Q: What does PBEsol give for the band of the O-H stretch of hydrogen-bonded OH bonded to Si (the lower in wavenumber of 2 such; one mode per cell) at the reacting site before the step O-H* + SiMe3(NEt2) → O-SiMe2(NEt2)* + CH4 on OH-terminated amorphous SiO2 (4.1 OH nm⁻²) (cell covering 1.5 square nanometres) (remark: one small patch, and a learned potential made the glass)?
A: The average interatomic distance in the bonds that stretch is 1.000 Å.